Relaxed structures from a DFT study of these cases:
- MoCl5 adsorbed on bare Cu(110)
- the reaction MoCl5 → MoCl4* + Cl* on bare Cu(110)

They can include metastable forms and reference structures, such as a clean host or a free molecule. Learned potentials proposed many of the starting structures, and made any amorphous part.

A slab (Cl5Cu72Mo, net moment 2.8 μB), relaxed in r2SCAN+rVV10 with the first 24 atoms held:
78
Lattice="10.07 0 0 0 10.6809 0 0 0 25" pbc="T T F"
Cu 1.259 1.78 6
Cu 3.776 1.78 6
Cu 6.294 1.78 6
Cu 8.811 1.78 6
Cu 1.259 5.34 6
Cu 3.776 5.34 6
Cu 6.294 5.34 6
Cu 8.811 5.34 6
Cu 1.259 8.901 6
Cu 3.776 8.901 6
Cu 6.294 8.901 6
Cu 8.811 8.901 6
Cu 0 0 7.259
Cu 2.518 0 7.259
Cu 5.035 0 7.259
Cu 7.552 0 7.259
Cu 0 3.56 7.259
Cu 2.518 3.56 7.259
Cu 5.035 3.56 7.259
Cu 7.552 3.56 7.259
Cu 0 7.121 7.259
Cu 2.518 7.121 7.259
Cu 5.035 7.121 7.259
Cu 7.552 7.121 7.259
Cu 1.263 1.776 8.5
Cu 3.778 1.772 8.517
Cu 6.292 1.774 8.511
Cu 8.807 1.774 8.492
Cu 1.263 5.345 8.499
Cu 3.778 5.348 8.516
Cu 6.292 5.346 8.511
Cu 8.807 5.347 8.492
Cu 1.259 8.901 8.503
Cu 3.776 8.901 8.512
Cu 6.297 8.901 8.505
Cu 8.809 8.901 8.513
Cu 2.532 3.56 9.746
Cu 7.544 3.56 9.742
Cu 10.069 3.561 9.733
Cu 2.517 0.001 9.795
Cu 10.065 0.006 9.765
Cu 5.031 3.56 9.754
Cu 2.517 7.12 9.794
Cu 5.038 7.124 9.765
Cu 7.554 7.126 9.799
Cu 10.065 7.114 9.765
Cu 5.038 10.678 9.765
Cu 7.554 10.676 9.8
Cu 1.268 1.801 11.017
Cu 8.807 1.794 11.018
Cu 1.268 5.32 11.017
Cu 8.807 5.327 11.018
Cu 1.259 8.901 11.007
Cu 6.29 8.901 11.031
Cu 3.775 1.772 11.074
Cu 6.291 1.78 11.053
Cu 3.775 5.348 11.074
Cu 6.291 5.34 11.052
Cu 3.764 8.901 11.076
Cu 8.829 8.9 11.1
Cu 0.007 0.041 12.198
Cu -0.001 3.56 12.172
Cu 2.522 3.56 12.193
Cu 5.034 3.56 12.197
Cu 7.551 3.56 12.184
Cu 0.008 7.08 12.198
Cu 5.03 7.125 12.198
Cu 5.03 10.676 12.199
Cu 2.519 0.005 12.285
Cu 7.549 0.004 12.263
Cu 2.519 7.116 12.285
Cu 7.549 7.117 12.262
Cl 1.112 7.17 14.189
Mo 9.312 8.902 14.248
Cl 1.111 10.639 14.19
Cl 7.578 7.193 14.473
Cl 7.58 10.615 14.474
Cl 9.578 8.902 16.542

A slab (Cl5Cu72Mo, net moment 3 μB), relaxed in r2SCAN+rVV10 with the first 24 atoms held:
78
Lattice="10.07 0 0 0 10.6809 0 0 0 25" pbc="T T F"
Cu 1.259 1.78 6
Cu 3.776 1.78 6
Cu 6.294 1.78 6
Cu 8.811 1.78 6
Cu 1.259 5.34 6
Cu 3.776 5.34 6
Cu 6.294 5.34 6
Cu 8.811 5.34 6
Cu 1.259 8.901 6
Cu 3.776 8.901 6
Cu 6.294 8.901 6
Cu 8.811 8.901 6
Cu 0 0 7.259
Cu 2.518 0 7.259
Cu 5.035 0 7.259
Cu 7.552 0 7.259
Cu 0 3.56 7.259
Cu 2.518 3.56 7.259
Cu 5.035 3.56 7.259
Cu 7.552 3.56 7.259
Cu 0 7.121 7.259
Cu 2.518 7.121 7.259
Cu 5.035 7.121 7.259
Cu 7.552 7.121 7.259
Cu 1.261 1.799 8.494
Cu 3.776 1.783 8.515
Cu 6.291 1.799 8.494
Cu 8.811 1.798 8.493
Cu 1.251 5.341 8.524
Cu 3.776 5.34 8.51
Cu 6.301 5.341 8.524
Cu 8.811 5.341 8.522
Cu 1.261 8.882 8.494
Cu 3.776 8.898 8.515
Cu 6.291 8.882 8.494
Cu 8.811 8.882 8.493
Cu 0.019 0 9.716
Cu 7.534 0 9.716
Cu 2.516 0 9.781
Cu 5.037 0 9.781
Cu 2.523 3.589 9.759
Cu 5.03 3.589 9.759
Cu 7.558 3.583 9.809
Cu 10.065 3.583 9.809
Cu 2.523 7.092 9.759
Cu 5.03 7.092 9.759
Cu 7.558 7.098 9.809
Cu 10.065 7.098 9.808
Cu 1.281 1.81 10.989
Cu 6.271 1.81 10.989
Cu 8.811 1.758 10.982
Cu 1.282 8.871 10.989
Cu 6.271 8.871 10.989
Cu 8.811 8.923 10.982
Cu 3.776 1.771 11.06
Cu 1.223 5.34 11.142
Cu 3.776 5.34 11.082
Cu 6.33 5.34 11.143
Cu 8.811 5.341 11.132
Cu 3.776 8.909 11.06
Cu 0.036 0 12.11
Cu 7.516 0 12.111
Cu 2.51 0 12.248
Cu 5.042 0 12.247
Cu 2.523 3.557 12.2
Cu 5.03 3.557 12.2
Cu 2.523 7.124 12.2
Cu 5.03 7.124 12.2
Cu 0.001 3.488 12.307
Cu 7.552 3.488 12.307
Cu 0.001 7.193 12.307
Cu 7.552 7.194 12.308
Cl 1.219 0 14.229
Cl 6.334 0.002 14.229
Cl 8.811 2.572 14.171
Cl 8.81 8.11 14.171
Mo 8.811 0 14.387
Cl 8.814 10.678 16.7

A slab (Cl5Cu72Mo, net moment 2.8 μB), relaxed in r2SCAN+rVV10 with the first 24 atoms held:
78
Lattice="10.07 0 0 0 10.6809 0 0 0 25" pbc="T T F"
Cu 1.259 1.78 6
Cu 3.776 1.78 6
Cu 6.294 1.78 6
Cu 8.811 1.78 6
Cu 1.259 5.34 6
Cu 3.776 5.34 6
Cu 6.294 5.34 6
Cu 8.811 5.34 6
Cu 1.259 8.901 6
Cu 3.776 8.901 6
Cu 6.294 8.901 6
Cu 8.811 8.901 6
Cu 0 0 7.259
Cu 2.518 0 7.259
Cu 5.035 0 7.259
Cu 7.552 0 7.259
Cu 0 3.56 7.259
Cu 2.518 3.56 7.259
Cu 5.035 3.56 7.259
Cu 7.552 3.56 7.259
Cu 0 7.121 7.259
Cu 2.518 7.121 7.259
Cu 5.035 7.121 7.259
Cu 7.552 7.121 7.259
Cu 1.258 1.78 8.504
Cu 3.776 1.78 8.512
Cu 6.297 1.78 8.505
Cu 8.808 1.78 8.512
Cu 1.263 5.336 8.5
Cu 3.778 5.333 8.516
Cu 6.292 5.335 8.511
Cu 8.806 5.334 8.492
Cu 1.263 8.905 8.5
Cu 3.778 8.909 8.517
Cu 6.292 8.907 8.512
Cu 8.807 8.907 8.493
Cu 2.532 7.121 9.746
Cu 7.544 7.121 9.743
Cu 10.068 7.121 9.733
Cu 2.517 0 9.794
Cu 5.038 0.003 9.766
Cu 7.554 0.005 9.8
Cu 2.518 3.561 9.795
Cu 5.038 3.557 9.766
Cu 7.554 3.555 9.8
Cu 10.065 3.567 9.765
Cu 5.03 7.121 9.754
Cu 10.065 10.675 9.766
Cu 1.259 1.78 11.006
Cu 6.289 1.781 11.031
Cu 1.267 5.361 11.018
Cu 8.805 5.354 11.018
Cu 1.267 8.88 11.018
Cu 8.806 8.888 11.019
Cu 3.764 1.78 11.077
Cu 8.827 1.781 11.098
Cu 3.773 5.332 11.074
Cu 6.289 5.34 11.053
Cu 3.775 8.909 11.074
Cu 6.29 8.901 11.053
Cu 5.03 0.004 12.202
Cu 0.006 3.6 12.198
Cu 5.027 3.556 12.202
Cu 2.521 7.121 12.193
Cu 5.031 7.12 12.196
Cu 7.549 7.12 12.184
Cu 10.068 7.12 12.171
Cu 0.008 10.641 12.198
Cu 2.518 3.564 12.287
Cu 7.548 3.564 12.263
Cu 2.52 10.675 12.283
Cu 7.55 10.678 12.262
Cl 1.097 0.058 14.191
Mo 9.301 1.792 14.238
Cl 1.108 3.53 14.186
Cl 7.563 0.089 14.471
Cl 7.565 3.5 14.472
Cl 9.575 1.802 16.531

A slab (Cl5Cu72Mo, net moment 2.8 μB), relaxed in r2SCAN+rVV10 with the first 24 atoms held:
78
Lattice="10.07 0 0 0 10.6809 0 0 0 25" pbc="T T F"
Cu 1.259 1.78 6
Cu 3.776 1.78 6
Cu 6.294 1.78 6
Cu 8.811 1.78 6
Cu 1.259 5.34 6
Cu 3.776 5.34 6
Cu 6.294 5.34 6
Cu 8.811 5.34 6
Cu 1.259 8.901 6
Cu 3.776 8.901 6
Cu 6.294 8.901 6
Cu 8.811 8.901 6
Cu 0 0 7.259
Cu 2.518 0 7.259
Cu 5.035 0 7.259
Cu 7.552 0 7.259
Cu 0 3.56 7.259
Cu 2.518 3.56 7.259
Cu 5.035 3.56 7.259
Cu 7.552 3.56 7.259
Cu 0 7.121 7.259
Cu 2.518 7.121 7.259
Cu 5.035 7.121 7.259
Cu 7.552 7.121 7.259
Cu 1.263 1.778 8.513
Cu 3.776 1.779 8.513
Cu 6.292 1.77 8.511
Cu 8.811 1.772 8.512
Cu 1.256 5.349 8.516
Cu 3.772 5.347 8.508
Cu 6.294 5.346 8.494
Cu 8.814 5.34 8.506
Cu 1.256 8.9 8.504
Cu 3.781 8.899 8.496
Cu 6.296 8.904 8.513
Cu 8.809 8.907 8.511
Cu 5.027 3.573 9.738
Cu 2.518 10.675 9.745
Cu 7.549 0.009 9.813
Cu 10.064 0.004 9.787
Cu 0.015 3.557 9.755
Cu 2.511 3.574 9.757
Cu 7.545 3.553 9.752
Cu 0.002 7.118 9.794
Cu 2.516 7.126 9.763
Cu 5.033 7.123 9.792
Cu 7.552 7.117 9.765
Cu 5.053 10.669 9.791
Cu 3.783 1.773 10.999
Cu 6.294 1.779 11.041
Cu 8.795 1.789 11.035
Cu 6.282 5.34 11.021
Cu 8.826 5.323 11.024
Cu 3.767 8.904 11.014
Cu 8.799 8.912 11.006
Cu 1.244 1.774 11.063
Cu 1.27 5.333 11.093
Cu 3.77 5.352 11.056
Cu 1.243 8.915 11.062
Cu 6.331 8.91 11.081
Cu 2.493 0.013 12.191
Cu 2.546 3.518 12.245
Cu 0.005 3.556 12.196
Cu 5.037 3.583 12.2
Cu 7.546 3.586 12.179
Cu 2.51 7.14 12.193
Cu 7.56 7.084 12.191
Cu 5.062 10.601 12.24
Cu 0.001 7.13 12.27
Cu 5.031 7.147 12.259
Cu 10.027 10.678 12.251
Cu 3.874 1.79 13.376
Cl 8.558 0.131 13.916
Mo 6.837 9.053 14.129
Cl 8.662 7.321 14.171
Cl 5.064 0.137 14.519
Cl 5.092 7.337 14.466
Cl 7.123 9.134 16.426

A slab (Cl5Cu72Mo, net moment 2.8 μB), relaxed in r2SCAN+rVV10 with the first 24 atoms held:
78
Lattice="10.07 0 0 0 10.6809 0 0 0 25" pbc="T T F"
Cu 1.259 1.78 6
Cu 3.776 1.78 6
Cu 6.294 1.78 6
Cu 8.811 1.78 6
Cu 1.259 5.34 6
Cu 3.776 5.34 6
Cu 6.294 5.34 6
Cu 8.811 5.34 6
Cu 1.259 8.901 6
Cu 3.776 8.901 6
Cu 6.294 8.901 6
Cu 8.811 8.901 6
Cu 0 0 7.259
Cu 2.518 0 7.259
Cu 5.035 0 7.259
Cu 7.552 0 7.259
Cu 0 3.56 7.259
Cu 2.518 3.56 7.259
Cu 5.035 3.56 7.259
Cu 7.552 3.56 7.259
Cu 0 7.121 7.259
Cu 2.518 7.121 7.259
Cu 5.035 7.121 7.259
Cu 7.552 7.121 7.259
Cu 1.26 1.775 8.511
Cu 3.775 1.772 8.517
Cu 6.29 1.776 8.5
Cu 8.816 1.774 8.492
Cu 1.26 5.346 8.511
Cu 3.775 5.348 8.516
Cu 6.29 5.345 8.5
Cu 8.816 5.347 8.492
Cu 1.255 8.901 8.504
Cu 3.776 8.901 8.512
Cu 6.294 8.901 8.503
Cu 8.814 8.901 8.513
Cu 0.009 3.56 9.742
Cu 5.021 3.56 9.746
Cu 7.554 3.56 9.733
Cu 5.035 0.001 9.794
Cu 7.557 0.006 9.765
Cu 2.522 3.56 9.754
Cu 2.515 7.123 9.765
Cu 5.035 7.12 9.794
Cu 7.557 7.114 9.765
Cu 10.068 7.126 9.799
Cu 2.514 10.678 9.765
Cu 10.068 10.676 9.799
Cu 6.285 1.801 11.018
Cu 8.816 1.793 11.019
Cu 6.285 5.32 11.017
Cu 8.816 5.327 11.018
Cu 1.263 8.901 11.03
Cu 6.293 8.901 11.007
Cu 1.262 1.78 11.053
Cu 3.778 1.772 11.074
Cu 1.262 5.341 11.052
Cu 3.778 5.349 11.074
Cu 3.789 8.901 11.076
Cu 8.794 8.901 11.099
Cu 7.545 0.04 12.198
Cu 0.002 3.56 12.183
Cu 2.519 3.561 12.197
Cu 5.031 3.56 12.193
Cu 7.554 3.561 12.172
Cu 2.523 7.125 12.198
Cu 7.545 7.08 12.197
Cu 2.523 10.676 12.198
Cu 0.003 0.003 12.262
Cu 5.034 0.005 12.285
Cu 0.003 7.117 12.262
Cu 5.035 7.116 12.285
Cl 6.446 7.162 14.19
Mo 8.315 8.898 14.246
Cl 6.443 10.63 14.189
Cl 10.049 7.188 14.473
Cl 10.047 10.611 14.473
Cl 8.05 8.897 16.54

A slab (Cl5Cu72Mo, net moment 2.9 μB), relaxed in r2SCAN+rVV10 with the first 24 atoms held:
78
Lattice="10.07 0 0 0 10.6809 0 0 0 25" pbc="T T F"
Cu 1.259 1.78 6
Cu 3.776 1.78 6
Cu 6.294 1.78 6
Cu 8.811 1.78 6
Cu 1.259 5.34 6
Cu 3.776 5.34 6
Cu 6.294 5.34 6
Cu 8.811 5.34 6
Cu 1.259 8.901 6
Cu 3.776 8.901 6
Cu 6.294 8.901 6
Cu 8.811 8.901 6
Cu 0 0 7.259
Cu 2.518 0 7.259
Cu 5.035 0 7.259
Cu 7.552 0 7.259
Cu 0 3.56 7.259
Cu 2.518 3.56 7.259
Cu 5.035 3.56 7.259
Cu 7.552 3.56 7.259
Cu 0 7.121 7.259
Cu 2.518 7.121 7.259
Cu 5.035 7.121 7.259
Cu 7.552 7.121 7.259
Cu 1.26 1.773 8.506
Cu 3.773 1.775 8.508
Cu 6.289 1.777 8.488
Cu 8.818 1.771 8.487
Cu 1.26 5.348 8.505
Cu 3.773 5.345 8.508
Cu 6.289 5.343 8.487
Cu 8.818 5.349 8.487
Cu 1.255 8.901 8.509
Cu 3.777 8.901 8.512
Cu 6.293 8.901 8.502
Cu 8.814 8.901 8.533
Cu 0.013 3.56 9.735
Cu 7.556 3.56 9.722
Cu 7.558 0.006 9.753
Cu 2.519 3.56 9.789
Cu 5.014 3.56 9.767
Cu 2.511 7.128 9.762
Cu 5.041 7.122 9.79
Cu 7.558 7.115 9.753
Cu 10.066 7.133 9.805
Cu 2.511 10.673 9.762
Cu 5.041 10.679 9.791
Cu 10.066 10.669 9.805
Cu 1.266 1.785 11.046
Cu 3.778 1.767 11.036
Cu 6.275 1.822 10.995
Cu 8.824 1.8 10.996
Cu 1.266 5.336 11.045
Cu 6.275 5.299 10.995
Cu 8.824 5.321 10.995
Cu 3.778 5.354 11.035
Cu 1.25 8.901 11.046
Cu 6.303 8.901 11.007
Cu 3.79 8.901 11.074
Cu 8.788 8.901 11.157
Cu 7.528 0.106 12.163
Cu 7.567 3.561 12.153
Cu 10.068 3.561 12.171
Cu 7.528 7.014 12.163
Cu 2.526 7.127 12.187
Cu 2.526 10.675 12.187
Cu 0.007 0.033 12.28
Cu 5.039 0.002 12.269
Cu 2.5 3.56 12.279
Cu 5.057 3.56 12.268
Cu 0.007 7.087 12.28
Cu 5.039 7.118 12.269
Mo 8.368 8.9 13.922
Cl 3.795 3.561 14.11
Cl 6.528 7.22 14.213
Cl 6.529 10.586 14.213
Cl 10.025 7.222 14.517
Cl 10.022 10.576 14.518
